Formula	Symmetry	System	Method	Remark	Result
gaseous TiH2F2	-	name: difluorodihydridotitanium	binary-encounter-Bethe (BEB) theory on Hartree-Fock orbitals with an ωB97M-V threshold	not checked against measurements; Hartree-Fock's electronic state may differ from DFT's	total electron impact ionisation cross-section at 15 eV 0.367 Å²; total electron impact ionisation cross-section at 20 eV 1.26 Å²; total electron impact ionisation cross-section at 30 eV 3.11 Å²; total electron impact ionisation cross-section at 50 eV 4.78 Å²; total electron impact ionisation cross-section at 70 eV 5.42 Å²; total electron impact ionisation cross-section at 100 eV 5.65 Å²
the gas-phase dissociative electron attachment e⁻ + MnCpF → MnCp + F⁻	-	-	B2GP-PLYP-D3(BJ)//ωB97X-D3(BJ)	not checked against measurements	reaction threshold energy from thermochemistry at 0 K 2.09 eV
bare TiN(100)	-	dicarbonyl(methylcyclopentadienyl)(nitrosyl)molybdenum adsorbed on a full inhibitor layer of bis(dimethylamino)dimethylsilane (bound by SiMe2(NMe2)2 → SiC4H12N* + C2H6N*; 1.1 per nm²), less one molecule per cell,, 1.78 nm² cell	r2SCAN+rVV10	its electronic state is in doubt	shortest distance from the molecule's O to the surface's Ti 2.03 angstrom; shortest distance from the molecule's N to the surface's Ti 1.97 angstrom; z(Mo, precursor) − z(top heavy atom, undisturbed layer) 0.5 angstrom; net Bader charge of the adsorbed molecule -1.60 e
(2×2)-O_fcc/Ir(111) at θ_O = 0.25	-	C atom (bonded to H and 2 C, and to Ir of the surface; C-C 1.42 to 1.47 Å, C-surface Ir 2.30 Å; one of 2 alike) of intact adsorbed benzene, adsorbed at a surface density of 0.98 × 10¹⁴ per cm²	PBEsol ΔSCF on r2SCAN+rVV10 geometries	its lab check passed, but had no case like this; a bond of the surface opens	EB(C 1s) (EF = 0, calibrated to one experimental line) 284.40 eV
SiMeCl3 adsorbed on bare anatase TiO2(101)	-	coverage 0.86 per nm², reacted: split into SiCH3Cl2 (on O and Ti) and Cl (on Ti), 1 Si-Cl bond opened	HSE06-D3//r2SCAN+rVV10	not checked against measurements; other products may be lower	energy of reactive adsorption from the gas phase, negative for exothermic adsorption -1.92 eV
bismuth cluster (n = 4) on a graphene support	-	not reacted with the substrate	PBEsol	the same calculation in r2SCAN+rVV10 missed its lab check	energy of the heaped or upright form less the flat-lying form -1.87 eV
cobalt disilicide (CoSi2)	Fm-3m	interstitial O atom	r2SCAN	not checked against measurements	ΔEf relative to the most stable O site (Co-rich limit set by E_f = 0 for a native defect) 0.00 eV; ΔEf relative to the most stable O site (Si-rich limit set by E_f = 0 for a native defect) 0.73 eV; formation energy above that of the most favorable O site, for chemical potentials at the middle of their allowed range 0.26 eV
HfO2 (polar orthorhombic Pca2₁) doped with Gd on 6.25% of the cation sublattice and charge-balanced by vacancies on 1.56% of O sites	-	(001) film, 0% epitaxial strain, one Hf30Gd2O63 SQS supercell	PBEsol	not checked against measurements	⟨ε^S⟩, static relative permittivity 22.5; through-thickness static dielectric constant at fixed strain 23.3; mean high-frequency relative permittivity 5.08; static dielectric tensor component ε11 at fixed strain, with 1 along the long axis a 20.0; b-axis static k value at fixed strain 24.4; low-frequency dielectric constant along [001], the polar axis, at constant strain 23.3